DFT results

When V_O in low-density a-InGaZnO4 (4.75 g/cm³) (168-atom supercell, sample 4, E_F at the CBM, referenced to ½O2) is calculated with hybrid DFT (HSE06) (remark: a learned potential made the glass; not checked against measurements; corrected for the glass's own relaxation), the combined formation (lowest) and long-range migration energy, E_f + E_b, in the +2 charge state is 4.21 eV.